Ba2MgH6 (Fm-3m, #225), Ag incorporated on the Mg sublattice (Ag_Mg), 1/8 substitution by r²SCAN+D3(BJ)-ATM => substitution energy 2.79 eV
LaAuGa2Al4 (P4/mmm, #123), Hg incorporated on the Ga sublattice (Hg_Ga), 1/8 substitution by r²SCAN+SOC => substitution energy -0.01 eV
Ta2SnO6 (C2/c, #15), Ge incorporated on the Sn sublattice (Ge_Sn), 1/4 substitution by HSE => substitution energy 0.38 eV
NbCoCuIn (F-43m, #216), Ga incorporated on the Co sublattice (Ga_Co), 1/8 substitution by r²SCAN+rVV10 (remark: doubtful) => substitution energy 1.09 eV